Calculated properties

V2Co9Ga in P4/mmm; DFT (r2SCAN); imaginary part of the interband dielectric function at 0.5 eV 64; imaginary part of the interband dielectric function at 0.75 eV 62; imaginary part of the interband dielectric function at 1 eV 55; imaginary part of the interband dielectric function at 1.25 eV 56; imaginary part of the interband dielectric function at 1.5 eV 52; imaginary part of the interband dielectric function at 2 eV 39